First-principles data

Crystal	Case	Method	Remark	Result
an O vacancy near the interface of Al2O3 on Ge(001)	6.0 Å into the amorphous Al2O3 from interface 1, the upper (001) face of Ge against Al2O3, at a site bonded to 3 Al	hybrid DFT (HSE06)	one site in one model; this method missed its lab check	isotropic Al-27 hyperfine coupling of the atom with the most spin (charge state +1) 400.9 MHz
near-interface V_As in a pseudomorphic In$_{0.5}$Al$_{0.5}$As/In$_{0.5}$Ga$_{0.5}$As(001) heterostructure	5.1 angstroms inside the In$_{0.5}$Al$_{0.5}$As from interface 1, at a site with 2 Al and 2 In bonds	hybrid DFT (HSE06)	one site in one model; this method missed its lab check	isotropic Al-27 hyperfine coupling of the atom with the most spin (charge state 0) 462.9 MHz